Crystal, Symmetry, Functional, Remark, Formation energy [eV/atom]
Sn5Si3, Pm, r2SCAN, -, 0.15
cubic CsVF3, -, r²SCAN+D3(BJ), -, -3.08
Zr2N, Pnnm, vdW-DF, -, -1.39
CdZn6O7, #160, WC, doubtful: it includes the strain energy of another functional's geometry, -1.46
HfZn7, Fm-3m, HSE06, -, -0.01
TaSi5C6, #156, HSE06, -, -0.15
SnGeSe3, #148, PBEsol, -, -0.20
LaZr3, #25, HSE06, doubtful: it includes the strain energy of another functional's geometry, 0.20
sodium tetrachlorozincate (Na2ZnCl4), #65, BEEF-vdW, -, -1.64
HfMoCN, #31, PBEsol, -, -0.62
Al6As5Sb, #21, r2SCAN, -, -0.55
Li2AcBS4, #121, PET-OMat-S+D3(BJ) (machine-learned potential), -, -1.47
Cd2MnCl6, #162, rVV10, -, -1.26
AgAlSnTe2S2, #5, r²SCAN+rVV10, doubtful: it includes the strain energy of another functional's geometry, -0.51
Sr4SnSe5, #166, OFR2, -, -1.83
Mg2GaSbN4, Pmn21, PBEsol, doubtful: two programs disagree under PBEsol, -0.48
WIr, #129, MS1, -, -0.12
Mo4InC2As, #187, r²SCAN-L, -, -0.07
MgLaAu2Zn2, #164, rev-vdW-DF2, -, -0.58
Zn4HgSTe4, #160, LDA, -, -0.40
La2RuPd, #123, r2SCAN, -, -0.49
SrMn2Cl6, P-31m, BEEF-vdW, -, -1.77
AgCdInSe3, #8, PBEsol, -, -0.42
CdZn4S2Te3, #160, PBEsol, -, -0.50